Simulation summary

[harmonic transition-state theory on optB88-vdW//rev-vdW-DF2] reaction Rh(EtCp)(cod)* + O* → Rh(cyclo[C(CHCH3)CHCHCHCH])(cod)* + OH* on Rh(211), cod: 1,5-cyclooctadiene (remark: the same calculation in rev-vdW-DF2 missed its lab check on barriers; an adsorbate's ring lies on the surface, and has nearly left its metal; the barrier may be far too high, as the path may not begin at the reactant's lowest pose): lg(kf/s⁻¹) at 200 °C, site-normalised, unit coverages = -1.6, lg(kf/s⁻¹) at 300 °C, site-normalised, unit coverages = 0.8, lg(kf/s⁻¹) at 400 °C, site-normalised, unit coverages = 2.5
[ωB97M-V//ωB97X-D3(BJ)] gas-phase dissociation V(tBu)Cl3⁺ (rearranged) → VCl3 + tBu⁺ (remark: not checked against measurements): fragmentation energy at 0 K = 0.22 eV
[hybrid DFT (HSE06)] zircon-type hafnium silicate, complex of antisite Si on the Hf sublattice and antisite Si on the Hf sublattice, charge +1, spin 1/2, about C1 symmetry, nucleus: Hf with 8 O at 2.07 to 2.30 Å, 4.23 Å from the atom with the most spin (remark: the isotropic part lacks core polarization): A_iso(¹⁷⁷Hf) = -1.27 MHz, axial part (A∥ − A_iso)/2 of the ¹⁷⁷Hf hyperfine tensor = 0.13 MHz
[DLPNO-CCSD(T)/CBS//B3LYP-D4 plus ωB97M-V/SMD solvation] the aqueous cleavage of the Si-Si bond of Si(OH)3-SiH2PH2 (a cluster model of phosphorus-doped silicon) by HF2⁻, 3 further explicit waters, etchant at 1 mol/L, associative path (remark: this method missed its lab check): largest free energy barrier at 25 °C measured from the reactants or any preceding minimum = 59.9 kJ/mol, log10(k_Eyring/s⁻¹) per bond at 25 °C with 1 mol/L etchant = 2.3
[DFT (r2SCAN)] tetragonal P42/nmc HfO2 with Y substituting 6.25% of the cation sites and charge-compensating vacancies on 1.56% of the O sites, film constrained in plane to the (001) net of the polar phase, biaxially strained by +1%, own lowest-energy orientation, alloy modeled by one Hf30Y2O63 SQS (remark: the same calculation in r2SCAN+rVV10 missed its lab check; the tetragonal cell is distorted, and is tetragonal only on average): total energy difference with respect to the Pca2_1 ferroelectric film = 29.2 meV per formula unit
[DFT (PBEsol)] polar orthorhombic (Pca21) ZrO2 with Be on 3.12% of the cation sites and compensating vacancies on 1.56% of the O sites, film constrained in plane to the (001) net of the polar phase, biaxially strained by +2%, own lowest-energy orientation, alloy modeled by one Zr31BeO63 SQS (remark: not checked against measurements): total energy difference with respect to the Pca2_1 ferroelectric film = -2.0 meV per formula unit
[HSE06 on r2SCAN geometries] amorphous mixed oxide of indium, gallium and zinc in the atomic proportions 2:3:1, O atom (bonded to 2 Ga and 1 Zn; 3.78 Å from the defect) at an O vacancy with one H 2.6 Å away (charge -1; as H on metal; the missing O was bonded to 3 In; the metals nearest to the vacant site are In at 1.5 Å, In at 2.0 Å, In at 2.3 Å, Ga at 3.1 Å and Zn at 3.2 Å) (remark: such values missed their lab check; a learned potential made the glass; metals trap two of the electrons, and in HSE06 such forms are almost never as stable as charge +1): NQCC C_Q for ¹⁷O = 4.64 MHz
[PBEsol on HSE06 geometries] alpha-alumina, complex of C substituting for Al and an Al vacancy, charge 0, spin 1, about C1 symmetry, nucleus: O with 4 Al at 1.86 to 2.04 Å, 9.98 Å from the atom with the most spin (remark: the ground state is unsure): isotropic ¹⁷O hyperfine constant A_iso = -8.07 MHz, axial component of the ¹⁷O hyperfine tensor, (A∥ − A_iso)/2 = -10.4 MHz, nuclear quadrupole coupling constant of ¹⁷O = 2.89 MHz, Voronoi atomic spin population ρ = 0.126 electrons